Simulation summary

theta-aluminium oxide (applied [100]–[010] shear of +1.12%) was studied in mBJ, where its calculated minimum vertical band gap equals 6.897 eV. As measured, unstrained Al2O3 (α, R-3c) has a band gap of 8.8 eV (direct). ZrGe (P63/mmc) was studied in TPSS, where its electronic density of states near the Fermi level (within about 0.2 eV) equals 0.404 states/eV per atom and its Fermi velocity averaged over the Fermi surface equals 4.354 10⁵ m/s. Be4 Se5 Te1 Zn2 (P3m1) (biaxially strained by -0.5% in the (0001) plane) was studied in GGA-PBEsol, where its elastic strain energy equals 0.513 meV/atom and its half-trace of the in-plane stress tensor (compression negative) equals -0.771 GPa. Within PET-OMat-S (machine-learned potential), Cr4 Mo2 V3 (P-3m1) (applied [1-100]–[11-20] shear of +1.5%) is found to have an elastic strain energy of 0.689 meV/atom and a shear stress component of 1.136 GPa. Within LDA, Ge2TiTe4 (C2/m) is found to have an electronic density of states near the Fermi level (within about 0.2 eV) of 0.364 states/eV per atom. Within r²SCAN, Co1 Pt2 Zn1 (P4mm) is found to have a net magnetic moment μ of 0.5 μB/atom. Within HSE03, Au1 Cs2 H5 (I4mm) (biaxially strained by -1% in the (001) plane) is found to have a calculated energy gap of 2.1 eV. Within r²SCAN, CdIn2Se4 (P-42m) is found to have a B0 of 35 GPa. Within r²SCAN, hexagonal dipalladium silicide (-3% (11-20) biaxial strain, out-of-plane dimension fixed) is found to have an average nearest-neighbor distance of 2.416 Å, a minimum distance from Pd to its nearest neighbors of 2.361 Å and a maximum first-shell Pd–neighbour separation r_max of 2.802 Å. Within MACE-MPA-0 (machine-learned potential), Ga1 Sn1 (P-6m2) is found to have a volume per atom of 24 Å^3/atom. 2H-ScCuO2 (P63/mmc) (+3.6% shear strain between [1-100] and [11-20]) was studied in HSE06, where its average nearest-neighbor distance equals 1.903 Å, its minimum distance from Cu to its nearest neighbors equals 1.836 Å and its maximum first-shell Cu–neighbour separation r_max equals 1.836 Å. Within PET-OMat-S (machine-learned potential), Au2 Ga2 Mg2 Sc1 (R-3m) is found to have a volume per atom of 19 Å^3/atom.